Al₇P₄As₃ in R3m, no. 160; DFT (r2SCAN); formation energy -0.69 eV per atom
Mg₂NiO₃ in P3̄m1, no. 164; DFT (LDA) (remark: doubtful: it includes the strain energy of another functional's geometry); formation energy -2.27 eV per atom
WMoRuNi in Pmm2; vdW-DF-cx (remark: doubtful: it includes the strain energy of another functional's geometry); formation energy 0.04 eV per atom
MnCo₂Pd in P3m1, no. 156; hybrid DFT (HSE06) (remark: doubtful: it includes the strain energy of another functional's geometry); formation energy -0.07 eV per atom
MnCo2B4 in Immm; hybrid DFT (HSE06) (remark: doubtful: it includes the strain energy of another functional's geometry); formation energy -0.07 eV per atom
ZrSc₂Pt₃Cd₃ in Amm2, no. 38; DFT (r2SCAN); formation energy -0.79 eV per atom
AlInCr₂O₈ in P3̄m1, no. 164; DFT (PBEsol); formation energy -1.96 eV per atom
NiAuPd₃Al in P6̄m2, no. 187; optPBE-vdW; formation energy -0.26 eV per atom
C₁₀H₈Br₂Cl₂N₂Pd in P1̄, no. 2; r²SCAN+rVV10 (remark: doubtful: it includes the strain energy of another functional's geometry); formation energy -0.15 eV per atom
NdRh₆Ge₄ in P6̄m2, no. 187; DFT (r2SCAN); formation energy -0.79 eV per atom
CuIn₂Bi in R3m, no. 160; DFT (r2SCAN); formation energy 0.08 eV per atom
InGaNAs in Pm; SCAN (remark: doubtful: it includes the strain energy of another functional's geometry); formation energy -0.06 eV per atom
cesium manganese chloride (CsMnCl₃) in Pm3̄m, no. 221; GAM (remark: doubtful: it includes the strain energy of another functional's geometry); formation energy -1.65 eV per atom [expt.: CsMnCl3 (CsMnCl3-I, rhombohedral, R-3m): formation enthalpy -228.8 kcal/mol (298 K, solution calorimetry)]
FeCoNi₂ in Pmm2, no. 25; DFT (PBEsol); formation energy -0.06 eV per atom
HgSn₄S₂Te₃ in I4/mmm, no. 139; DFT (r2SCAN); formation energy -0.26 eV per atom
SrHSeBr in P63mc; AM05; formation energy -1.39 eV per atom
FeCr₂SnO₆ in R3, no. 146; DFT (r2SCAN); formation energy -1.98 eV per atom
TaTi₄W₅ in P4/mmm, no. 123; LAK (remark: doubtful: it includes the strain energy of another functional's geometry); formation energy 0.17 eV per atom
NbSn in R3̄m, no. 166; r²SCAN+rVV10 (remark: doubtful: it includes the strain energy of another functional's geometry); formation energy 0.08 eV per atom
lanthanum titanium trioxide (LaTiO₃) in P3m1, no. 156; DFT (r2SCAN); formation energy -3.19 eV per atom
Cs₄CuAgAs₂ in C2/m, no. 12; PET-OMAD-S (machine-learned potential); formation energy -0.33 eV per atom
CrAg₂ in Cmcm, no. 63; DFT (PBEsol) (remark: not the ground state); formation energy 0.46 eV per atom
PdAu₂CuIn₂ in P3m1, no. 156; PET-OMat-S (machine-learned potential); formation energy -0.18 eV per atom
wurtz-kesterite Li₂ZnSnS₄; r²SCAN+rVV10; formation energy -1.10 eV per atom